Computed values

Task: estimate the PBEsol result for randomly distributed H interstitials in RhAl (rhodium aluminide) in Pm-3m, cubic (11.8 per 100 lattice sites).
Answer: density of states at the Fermi level 0.37 states/(eV atom)

Q: What does r2SCAN+rVV10 give for tetragonal (P42/nmc) Hf0.5Zr0.5O2 with Lu on 6.25% of the cation sites and compensating vacancies on 1.56% of the O sites (stress-free, one quasi-random Hf15Zr15Lu2O63 cell)?
A: The effective coordination number of O is 3.4 and the mean bond length of O is 2.157 Å.

Q: What does r²SCAN give for interstitial Al in amorphous SiBCN containing 8% H (charge +1, mean over cells' lowest sites) (remark: this method missed its lab check; the glass is a bond-switching model; the guest binds to a flaw of the glass in some cells)?
A: The distance from Al to its nearest atom is 1.82 Å.

Task: estimate the rev-vdW-DF2 result for a 5-atom Re cluster on monolayer WSe2 (lowest form found, unreacted with the surface) (remark: the same calculation in r2SCAN+rVV10 missed its lab check).
Answer: energy per atom relative to the bulk metal 3.57 eV and binding energy per atom against free atoms (positive if bound) 4.51 eV

Q: What does rev-vdW-DF2//r2SCAN+rVV10 give for the etch step (*N)2SiF2 + F2(g) → (*N)SiF3 + *NF (F2 breaking the Si-N back bond; once the site has reacted with 1 HF; the site also has a dative bond to *NH2) on β-Si₃N₄(0001) with a NH₂ coverage of 6.0 nm⁻² and a NH coverage of 6.0 nm⁻² (1.50 nm² cell) (remark: not checked against measurements)?
A: The reaction energy (from the separated reactants to the product) is -3.10 eV.

Task: estimate the r²SCAN result for polar orthorhombic (Pca21) Hf0.5Zr0.5O2 with Ca on 3.12% of the cation sites, compensating vacancies on 1.56% of the O sites and uncompensated vacancies on 1.56% of the O sites (stress-free, one quasi-random Zr16Hf15CaO62 cell) (remark: not checked against measurements).
Answer: lattice constant a 5.250 Å, lattice constant b 5.060 Å and lattice constant c 5.096 Å

Task: estimate the HSE06 result for substitutional Bi on the Al site in alpha-alumina in R-3c, rhombohedral (with the pure elements as reservoirs) (remark: not checked against measurements).
Answer: formation energy with Fermi level at valence band top (charge -2) 23.34 eV

Q: What does LAK + Landauer transport give for fcc Ir Σ5 (210)[001] symmetric tilt grain boundary with Cl segregant (substituting for Ir, 3.03 solute atoms per nm²) (remark: the same calculation in r2SCAN missed its lab check on pure metals' clean boundaries)?
A: The specific resistance added to the clean boundary's is 0.146 fΩ m², the specific resistance is 0.633 fΩ m², the mean electron reflection probability is 56.1 % and the Landauer conductance per area is 0.8860 ×10¹⁵ S/m².

Q: What does HSE06 give for an O vacancy with added S near the interface of amorphous Al2O3 on amorphous InGaZn4O7 (0.1 Å into the amorphous Al2O3 from interface 1) (remark: one site in one model; the glass itself may hold the carrier; the defect moves or rebonds away from this site; its depth differs with its charge; this method missed its lab check)?
A: The transition level above valence band of amorphous InGaZn4O7 (+4/+2) is 0.83 eV.

Q: What does r2SCAN+rVV10 give for the short-circuited NbN(111)/wz-GaN(0001)/NbN(111) heterostructure with each electrode terminated by its Nb plane (8 cation planes thick, rock-salt NbN strained to fit the film, single domain) (remark: not checked against measurements; an interface reacted; a band edge is near the Fermi level in r2SCAN+rVV10, so carriers may spill into the film)?
A: The out-of-plane zero-field polarization of the structure in the film's middle (counted from the layered hexagonal structure) is 132.7 μC/cm² and the electric displacement field in the film's middle is 131.4 μC/cm².

Q: What does HSE06 on r2SCAN geometries give for an H atom (of a hydroxyl; nearest O at 0.990 and 1.70 Å; its O has Zn at 1.94 Å (which has 4 O), In at 2.11 Å (5 O)) at interstitial H (charge +1; as a hydroxyl; nearest metals Zn at 2.5 Å, In at 2.6 Å, Ga at 2.9 Å, Zn at 2.9 Å and Zn at 3.1 Å) in amorphous InGaZnO4 (cooled at 3 K/ps) (remark: such values missed their lab check, which had only other elements; a learned potential made the glass; includes a lasting rearrangement of the glass)?
A: The quadrupole coupling C_Q of ²H is 0.215 MHz and the field-gradient asymmetry η is 0.04.

Task: estimate the PBE0-D3(BJ) result for the gas-phase reaction AuMe3(CO) → AuMe3 + CO (remark: this method missed its lab check).
Answer: bond dissociation enthalpy at 298 K 108.8 kJ/mol and reaction entropy at 298 K and 1 bar 160 J/(mol K)

Q: What does PBE0-D3(BJ)/SMD//B3LYP-D4 give for HF₂⁻ attack on cluster-modeled low-k organosilicate (SiF₃-CH₃) in water with Si-C bond rupture (3 further explicit waters, etchant at 1 mol/L, associative path) (remark: this method missed its lab check)?
A: The Gibbs energy barrier at 25 °C (largest rise from the reactants or any minimum reached first) is 116.6 kJ/mol and the log10 of the Eyring rate per bond in s⁻¹ (25 °C, 1 mol/L of etchant) is -7.6.

Task: estimate the rev-vdW-DF2 result for the H₂O* + Cl* → HCl* + OH* step on the (111) surface of Ni (remark: not checked against measurements).
Answer: reaction energy (each species adsorbed separately) 1.22 eV

Task: estimate the ωB97M-V//ωB97X-D3(BJ) result for the gas-phase ion-pair dissociation e⁻ + CH₂FCH₂F → CH₂FCHF⁺ + H⁻ + e⁻ (parent molecule: 1,2-difluoroethane) (remark: not checked against measurements).
Answer: thermochemical threshold energy at 0 K 11.82 eV

Q: What does r2SCAN+SOC + Boltzmann transport with a constant mean free path give for KAu₃Sn₃ in Pmmn, orthorhombic (r2SCAN structure, axes a < b < c) (remark: not checked against measurements)?
A: The transverse orbital magnetoresistance Δρ/ρ (averaged over three axes, with field times mean free path at 100 T nm) is 3.0 %, the transverse orbital magnetoresistance Δρ/ρ (averaged over three axes, with field times mean free path at 1000 T nm) is 73 %, the longitudinal orbital magnetoresistance Δρ/ρ (averaged over three axes, with field times mean free path at 100 T nm) is 1.2 % and the longitudinal orbital magnetoresistance Δρ/ρ (averaged over three axes, with field times mean free path at 1000 T nm) is 23 %.